* HBiSe2O6, neutral Se vacancy (site 1 of 2) in a sheet, 30-atom cell: r2SCAN+D3(BJ) (remark: doubtful) electron affinity 4.35 eV
* triclinic Y$_3$Rh$_4$In$_7$ (P$\bar{1}$, No. 2), neutral vacancy on the Rh sublattice (9-fold site), periodic cell with 28 atoms: optB88-vdW density of states within about 0.4 eV of the Fermi level 0.555 states/eV per atom
* rhombohedral Sc$_2$Cu$_3$Ga (R$\bar{3}$m, No. 166): N12 density of states within about 0.4 eV of the Fermi level 0.851 states/eV per atom
* Heusler MnRu$_2$Sb, Cr-for-Mn substitution, 1-in-8 replacement: DFT (r2SCAN) substitution energy 0.43 eV